Computed values

With PET-OMAD-S (machine-learned potential), we obtain for Pt3Cd2Cu (P-3m1) a mean atomic volume of 15.6 Å3/atom.